Calculated properties

orthorhombic scandium titanium nitride (ScTiN2) (space group Pmmn) | PET-MAD-S 1.6 (machine-learned potential) | ΔE_f -2.12 eV per atom
trigonal Pt2In3 intermetallic (space group P-3m1) | DFT (LDA) (remark: doubtful: it includes the strain energy of another functional's geometry) | ΔE_f -0.41 eV per atom
monoclinic tantalum vanadium carbide (Ta5VC6) (space group C2/m) | PET-OMat-S (machine-learned potential) | ΔE_f -0.60 eV per atom
orthorhombic iron molybdenum oxide (Fe2Mo2O7) (space group Fdd2) | PBE+U | ΔE_f -1.81 eV per atom
WMoO6 (space group P4cc) | DFT (PBE) | ΔE_f -2.13 eV per atom
hexagonal terbium zirconium chromium carbide (Tb6Zr3Cr4C) (space group P63/mmc) | DFT (PBE) | ΔE_f 0.21 eV per atom
monoclinic hafnium tungsten sulfide (HfWS4) (space group Pc) | DFT (PBEsol) (remark: doubtful: it includes the strain energy of another functional's geometry) | ΔE_f -0.89 eV per atom
rhombohedral B6Ba2CdO12 (space group R-3) | rev-vdW-DF2 (remark: doubtful: it includes the strain energy of another functional's geometry) | ΔE_f -2.66 eV per atom
trigonal CGe2Si2Sn (space group P3m1) | DFT (PBEsol) (remark: doubtful: it includes the strain energy of another functional's geometry) | ΔE_f 0.42 eV per atom
trigonal PtS5Se3W3 (space group P3m1) | r2SCAN+D3(BJ) | ΔE_f -0.58 eV per atom
monoclinic B3GaN6Sc2 (space group Cm) | optB88-vdW | ΔE_f -1.00 eV per atom
rhombohedral bismuth antimonide (BiSb) (space group R3m) | PBE+D3 | ΔE_f -0.01 eV per atom
tetragonal As3In4P (space group I-42m) | DFT (LDA) | ΔE_f -0.22 eV per atom
trigonal LiCuSn2 intermetallic (space group P-3m1) | MACE-MPA-0 (machine-learned potential) | ΔE_f -0.13 eV per atom
trigonal scandium indium nitride (ScIn2N3) (space group P3m1) | DFT (PBEsol) | ΔE_f -0.58 eV per atom
orthorhombic strontium cadmium sulfide (SrCd2S3) (space group Cmmm) | DFT (PBEsol) | ΔE_f -0.86 eV per atom
orthorhombic Co2IrAl intermetallic (space group Immm) | DFT (PBE) (remark: doubtful: it includes the strain energy of another functional's geometry) | ΔE_f -0.24 eV per atom
LiSbO2 (space group R-3m) | PBE+D3(BJ) | ΔE_f -1.26 eV per atom
orthorhombic Al2AsInP2 (space group Imm2) | DFT (PBE) (remark: doubtful: it includes the strain energy of another functional's geometry) | ΔE_f -0.45 eV per atom
rhombohedral BiS3Sb (space group R3m) | r2SCAN+rVV10 | ΔE_f -0.39 eV per atom
tetragonal magnesium zinc oxide (MgZnO2) (space group P-4m2) | DFT (PBEsol) | ΔE_f -2.05 eV per atom
Sr2HfRuO6 (space group C2/m) | vdW-DF-C09 | ΔE_f -2.95 eV per atom
monoclinic titanium tantalum niobium silicide (Ti2TaNbSi8) (space group Cm) | optB88-vdW (remark: doubtful: it includes the strain energy of another functional's geometry) | ΔE_f -0.31 eV per atom
orthorhombic barium strontium titanium oxide (BaSrTi2O6) (space group Imm2) | DFT (PBE) | ΔE_f -3.12 eV per atom
Au2AgSn2 (space group I41/amd) | DFT (PBEsol) | ΔE_f -0.03 eV per atom
cubic LiAgGa2 intermetallic (space group Fm-3m) | DFT (PBEsol) | ΔE_f -0.19 eV per atom
rhombohedral Ge2SbV (space group R3m) | SCAN (remark: doubtful: it includes the strain energy of another functional's geometry) | ΔE_f 0.20 eV per atom
rhombohedral HLiN2O6 (space group R32) | PBE+D3 | ΔE_f 0.91 eV per atom
NaLaCu10 (space group P6/mmm) | DFT (PBE) (remark: doubtful: it includes the strain energy of another functional's geometry) | ΔE_f -0.03 eV per atom
rhombohedral zirconium nitride (Zr3N2) (space group R-3m) | PET-MAD-S 1.6 (machine-learned potential) | ΔE_f -1.57 eV per atom
Ba4As3 (space group I-43d) | DFT (PBEsol) | ΔE_f -1.05 eV per atom
tetragonal O6PbSi2Sr (space group P4/mmm) | DFT (PBE) | ΔE_f -2.24 eV per atom